Computed values

## Mo2Ta [P-3m1, #164]
PBE results
mean density of states in a window of roughly ±0.2 eV centred on EF: 0.530 states/eV per atom
mean Fermi speed: 7.003 10⁵ m/s

## ZrGeO4 [P4/nbm]
HSE06 results
calculated electronic band gap: 5.4 eV

## PtHfS4 [P2/m, #10]
r2SCAN+D3(BJ) results
volume per atom: 21 Å³ per atom

## Pb6SeTe5 [P2/m, #10], sheared by +1.5% between the [100] and [001] axes
PET-MAD-S 1.6 (machine-learned potential) results
ΔE vs. the undeformed cell: 0.866 meV atom⁻¹
τ: 0.542 GPa